DFT results

* reaction Ru(CH2CHCH2)2(cod)* + O* → Ru(CH2CHCH2)(CH2CCH2)(cod)* + OH* on Ru(0001), cod: 1,5-cyclooctadiene: r2SCAN+rVV10//rev-vdW-DF2 (remark: this method puts whole depositions too far uphill; a bond is so stretched that an adsorbate may be little more than its pieces) ΔE of reaction with adsorbates at infinite separation -1.63 eV
* *SiH2Br → *SiHBr + *H over Mo(110): r2SCAN+rVV10//rev-vdW-DF2 (remark: not checked against measurements) ΔE of reaction with adsorbates at infinite separation -0.49 eV